First-principles data

Within MACE-MPA-0 (machine-learned potential), Mn3V2PtC2 (#8) is found to have a bulk modulus B_0 of 211 GPa.